| Compound | Space group | Theory | Result |
|---|---|---|---|
| Hf3WCN3 | Amm2 | r²SCAN+D3(BJ)-ATM | density of states within about 0.2 eV of the Fermi level 0.293 states/eV per atom |
| YRhAgZn | #216 | WC | density of states within about 0.2 eV of the Fermi level 0.580 states/eV per atom; mean Fermi velocity 5.577 10⁵ m/s |